Simulation summary

Compound, Space group, Theory, Result
tetragonal Zn2Al5P9, "I-4m2, no. 119", DFT-r2SCAN, density ρ 2.83 g/cm^3; signed distance to the hull of all other phases (positive above) 99 meV per atom; cohesive energy Ec 3.71 eV atom⁻¹; DOS(EF) 0.02 per eV per atom
VCu, P4/mmm, DFT-r2SCAN, density ρ 7.09 g/cm^3; signed distance to the hull of all other phases (positive above) 162 meV per atom; cohesive energy Ec 4.12 eV atom⁻¹; DOS(EF) 0.30 per eV per atom
monoclinic ZnInGeN3, "P2_1, no. 4", DFT-r2SCAN, density ρ 6.43 g/cm^3; signed distance to the hull of all other phases (positive above) 35 meV per atom; cohesive energy Ec 3.91 eV atom⁻¹
Ti4Ta7Mn, P4/mmm, DFT-PBEsol, density ρ 12.61 g/cm^3; signed distance to the hull of all other phases (positive above) 113 meV per atom; DOS(EF) 1.52 per eV per atom